Calculated properties

With harmonic transition-state theory on rev-vdW-DF2, we obtain for the reaction of the adsorbed tetramethylethylenediamine complex Co(tmeda)Cl2 with adsorbed AlH(CH3)2 to yield the adsorbates Co(tmeda)Cl and AlH(CH3)2Cl on CoAl(110) terminated by aluminum and cobalt (tmeda: tetramethylethylenediamine) (remark: this method missed its lab check on barriers; only an estimate, as no saddle converged; further bonds break past the saddle) a base-10 logarithm of the per-site forward rate constant in s⁻¹ at 200 °C and unit coverages of 8.0, a base-10 logarithm of the per-site forward rate constant in s⁻¹ at 300 °C and unit coverages of 8.5, a base-10 logarithm of the per-site forward rate constant in s⁻¹ at 400 °C and unit coverages of 8.8 and a base-10 logarithm of the per-site reverse rate constant in s⁻¹ at 300 °C and unit coverages of 5.4.

With r2SCAN+rVV10, we obtain for the band of the O-H stretch of hydrogen-bonded OH bonded to Si (one mode per cell) at the reacting site after the step O-H* + Ru(EtCp)(dmpd) → O-Ru(EtCp)* + Hdmpd (dmpd = 2,4-dimethylpentadienyl) on α-cristobalite SiO2(101) with a single-silanol density of 4.9 nm⁻² (1.6 nm² surface cell) (remark: not checked against measurements; the product may have lower forms) an infrared intensity I_⊥ (per cell, field perpendicular to the surface plane) of 20 km/mol.